NiVO<sub>4</sub> (Imma, no. 74), +1.2% (001) biaxial strain; GAM; near-Fermi-level density of states (DOS, window half-width ≈ 0.4 eV): 0.487 states/eV per atom; spin polarization ratio near the Fermi energy: -11.59 %; largest atomic spin magnetic moment: 0.942 Bohr magnetons
Sc<sub>3</sub>S<sub>4</sub> (Cmmm, no. 65); PET-MAD-S 1.6 (machine-learned potential); incompressibility: 73 GPa
wurtzite Si<sub>0.5</sub>Ge<sub>0.5</sub>; DFT (LDA); atomic volume: 20.9 Å^3/atom
LiIn<sub>2</sub>S<sub>3</sub>I (Cm, no. 8); PET-OMAD-S (machine-learned potential) (remark: without LO-TO splitting); highest phonon wavenumber at q = 0 (without LO–TO splitting): 362 1/cm
PtAu<sub>4</sub>Cu<sub>3</sub> (Pmmm, no. 47); DFT-PBEsol (remark: without LO-TO splitting); highest phonon wavenumber at q = 0 (without LO–TO splitting): 192 1/cm
In<sub>4</sub>Bi (P-3m1, no. 164); OFR2; E<sub>form</sub>: 0.04 eV/atom
NaHS (P4/nmm, no. 129); r²SCAN+D3(BJ); median of the energy distribution of optical transitions: 7.914 eV
RbKNaP (P63mc); DFT-HSE06; computed lowest direct bandgap: 0.882 eV
Ni<sub>2</sub>SnSb (P-6m2, no. 187); DFT-PBEsol; θ<sub>D</sub> from elastic constants: 333.8 K
Ti8Ni (I4/mmm), at 12 GPa; SOGGA11; atomic volume: 15.7 Å^3/atom
Sn<sub>4</sub>N<sub>5</sub> (C2/m, no. 12); DFT-r2SCAN; computed E<sub>gap</sub>: 0.00 eV
B<sub>2</sub>AsBi (R3m, no. 160), same cell size and shape as B<sub>2</sub>AsSb; BEEF-vdW; computed E<sub>gap</sub>: 0.24 eV
ordered Zn<sub>0.5</sub>Cd<sub>0.5</sub>GeP<sub>1.5</sub>As<sub>0.5</sub> (P1, no. 1); MACE-MPA-0 (machine-learned potential); lowest optical-branch frequency at the BZ center (negative for an imaginary mode): 63.25 1/cm
FrKCuAuTe<sub>2</sub> (P3m1, no. 156); LAK; computed E<sub>gap</sub>: 0.00 eV
AgZnNbO<sub>4</sub> (C2, no. 5), atomic ordering with I-4 symmetry; r²SCANh; computed E<sub>gap</sub>: 3.27 eV
HfZr<sub>2</sub>Ni<sub>4</sub>Ge<sub>4</sub> (Immm, no. 71), uniaxial strain ∥ [100]: -0.5%; DFT-r2SCAN; near-Fermi-level density of states (DOS, window half-width ≈ 0.4 eV): 0.405 states/eV per atom; strain energy: 0.262 meV per atom; uniaxial stress (tension positive): -1.150 GPa
Ba<sub>2</sub>VO<sub>3</sub>H (Immm, no. 71), under 12 GPa pressure; DFT-HSE06 (remark: doubtful: the result may have an error that comes from the set-up or the analysis); largest atomic spin magnetic moment: 1.472 Bohr magnetons
GeSi4 (Imm2); DFT-PBEsol; atomic volume: 20.5 Å^3/atom
Pb<sub>2</sub>GeBr<sub>6</sub> (R-3m, no. 166); rVV10; conduction-band effective mass: 0.47 m₀
Ni<sub>3</sub>Mo<sub>2</sub>Al (P4/mmm, no. 123); DFT-PBEsol (remark: without LO-TO splitting); highest phonon wavenumber at q = 0 (without LO–TO splitting): 333 1/cm
ReNb<sub>2</sub>WSe<sub>8</sub> (P-6m2, no. 187); GFN1-xTB (tight binding); near-Fermi-level density of states (DOS, window half-width ≈ 0.4 eV): 0.722 states/eV per atom
VNi<sub>2</sub>Se<sub>6</sub> (C2/m, no. 12); rVV10; magnetic moment per atom: 0.16 μB/atom
WNi<sub>7</sub> (P-6m2, no. 187); DFT-r2SCAN; lowest optical-branch frequency at the BZ center (negative for an imaginary mode): 109.4 1/cm
Pb2CdS2Se (Imm2); DFT-PBEsol; atomic volume: 24.6 Å^3/atom